Computed values

compound, symmetry, system, method, result
Si4GeC3, P-43m, +0.8% biaxial strain in the (001) plane, r²SCAN, calculated density 3.588 g/cm³; average nearest-neighbor distance 2.001 Å; minimum distance from C to its nearest neighbors 1.971 Å; longest C bond length in the first coordination shell 1.975 Å; out-of-plane strain normal to (001) -0.551 %
Y2TaVO8, I-4m2, -, PET-OMAD-S (machine-learned potential), "orientation-averaged phonon thermal conductivity at 300 K 3.168 W m⁻¹ K⁻¹; κ_lat ⊥ c at 300 K 2.768 W m⁻¹ K⁻¹; κ_L,c(300 K) 3.970 W m⁻¹ K⁻¹; directionally averaged lattice thermal conductivity at 300 K without isotope scattering 3.171 W m⁻¹ K⁻¹"
Rb2NaLuF6, "I4/m, tetragonal", -, r²SCAN+SOC, formation energy per atom -3.58 eV/atom
MgCdO2, "R3m, rhombohedral", at p = 2 GPa, LDA, lowest q = 0 optical phonon frequency ν_opt (minus sign if imaginary) 79.66 cm⁻¹